Calculated properties

AsCoV (Pnma) by r2SCAN, with faces that a learned potential relaxed and DFT didn't → 5 nm particle formation energy from slabs optimized with a machine learning potential rather than DFT -0.236 eV per atom
AlSi6 (P-3m1) by r2SCAN, with faces that a learned potential relaxed and DFT didn't → 5 nm particle formation energy from slabs optimized with a machine learning potential rather than DFT 0.301 eV per atom
InSnTe3 (P21/m) by optB88-vdW, with faces that a learned potential relaxed and DFT didn't → 5 nm particle formation energy from slabs optimized with a machine learning potential rather than DFT -0.145 eV per atom
Al8Co2HfSb4Zr (I4/mmm), face: (0 0 1) by r2SCAN, with faces that a learned potential relaxed and DFT didn't → 5 nm particle formation energy from slabs optimized with a machine learning potential rather than DFT 0.042 eV per atom
Mg2RuY2 (I4/mmm) by r2SCAN, with faces that a learned potential relaxed and DFT didn't → 5 nm particle formation energy from slabs optimized with a machine learning potential rather than DFT -0.030 eV per atom
Ge20I4Sb3 (Pm-3n), face: (1 0 0) by r2SCAN+rVV10, with faces that a learned potential relaxed and DFT didn't → 5 nm particle formation energy from slabs optimized with a machine learning potential rather than DFT 0.097 eV per atom
CFe2LaSi2 (I4/mmm), face: (0 0 1) by PBEsol, with faces that a learned potential relaxed and DFT didn't → 5 nm particle formation energy from slabs optimized with a machine learning potential rather than DFT -0.184 eV per atom
ClLaMgO5SmY (P21/c) by r2SCAN, with faces that a learned potential relaxed and DFT didn't → 5 nm particle formation energy from slabs optimized with a machine learning potential rather than DFT -3.365 eV per atom